With r²SCAN, we obtain for H2 Li1 N1 Th1 in #123 a density of 8.25 g cm⁻³, a cohesion energy of 4.28 eV per atom and a total DOS at the Fermi energy of 0.027 per eV per atom.